{"formula": "a-Al2O3 (7.2 OH/nm²)", "case": "surface Al atom (bonded to 5 O, and to Cl of the adsorbate; 2.0 Å below the adsorbate-free surface's top heavy atom) beside intact adsorbed HfCl4, at a coverage of 0.90/nm²", "xc": "PBEsol ΔSCF on r2SCAN+rVV10 geometries", "remark": "its lab check passed, but had no case like this; one small patch, and a learned potential made the glass; the surface is metastable, as it has a lower form; a bond of the surface opens", "Al 2p3/2 binding energy shift relative to the substrate peak [eV]": 0.53}